First-principles data

Q: What does r²SCAN+D3(BJ) give for Va_Cl (q = 0) in CsClF2 [Pnnm] (32-atom supercell, elemental reference states)?
A: The defect formation energy is 2.21 eV.